{"compound": "trigonal ordered CdSe0.5Te0.5", "space_group": "P3m1, No. 156", "system": "-1.5% biaxial strain parallel to (0001)", "method": "PBE", "softest optical mode frequency at q = 0 (negative if unstable) [cm⁻¹]": 32.37}
{"compound": "tetragonal MgSc2O4", "space_group": "I4/mmm, No. 139", "method": "rigid-ion Morse (force field)", "softest optical mode frequency at q = 0 (negative if unstable) [cm⁻¹]": -218.8}
{"compound": "SrZnTaO4", "space_group": "I4mm", "method": "MACE-MPA-0 (machine-learned potential)", "softest optical mode frequency at q = 0 (negative if unstable) [cm⁻¹]": -86.84}
{"compound": "orthorhombic ordered Si0.5Ge0.25Sn0.25", "space_group": "Pmm2, No. 25", "system": "+3% biaxial strain parallel to (001)", "method": "PBEsol", "softest optical mode frequency at q = 0 (negative if unstable) [cm⁻¹]": 79.44}
{"compound": "tetragonal Pb2ScTaO6 (lead scandium tantalate)", "space_group": "P4/mmm, No. 123", "method": "MACE-MPA-0 (machine-learned potential)", "softest optical mode frequency at q = 0 (negative if unstable) [cm⁻¹]": -142.1}
{"compound": "cubic Ni3Pt", "space_group": "Pm-3m, No. 221", "system": "in the Ni3Fe lattice", "method": "PBEsol", "softest optical mode frequency at q = 0 (negative if unstable) [cm⁻¹]": 189.9}
{"compound": "hexagonal GST", "system": "-0.8% biaxial strain parallel to (0001)", "method": "LDA", "softest optical mode frequency at q = 0 (negative if unstable) [cm⁻¹]": 14.14}
{"compound": "hcp ruthenium", "space_group": "P6_3/mmc, No. 194", "system": "-1% biaxial strain parallel to (0001)", "method": "PBEsol", "softest optical mode frequency at q = 0 (negative if unstable) [cm⁻¹]": 196.9}
{"compound": "orthorhombic ordered Sr0.5Ca0.5ZrO3", "space_group": "Cmmm, No. 65", "method": "rigid-ion Morse (force field)", "softest optical mode frequency at q = 0 (negative if unstable) [cm⁻¹]": -45.45}
{"compound": "hexagonal LaH2F", "space_group": "P6/mmm, No. 191", "system": "+1.6% strain along [11-20], no Poisson relaxation", "method": "SevenNet-0 (machine-learned potential)", "softest optical mode frequency at q = 0 (negative if unstable) [cm⁻¹]": 65.85}
{"compound": "tetragonal Te2MoO9", "space_group": "P4/mmm, No. 123", "method": "PET-MAD-S 1.6 (machine-learned potential)", "softest optical mode frequency at q = 0 (negative if unstable) [cm⁻¹]": -354.8}
{"compound": "rhombohedral GeSi13", "space_group": "R3m, No. 160", "method": "GFN1-xTB (tight binding)", "softest optical mode frequency at q = 0 (negative if unstable) [cm⁻¹]": 50.55}